DFT results

Within r²SCAN+rVV10, acetylacetone (enol) adsorbed on bare WC(0001), ending in W (molecular adsorption, coverage 1.14 nm⁻²) is found to have a total Bader charge summed over the adsorbate atoms, net of nuclear charge of -1.34 e and a ΔΦ of -1.36 eV.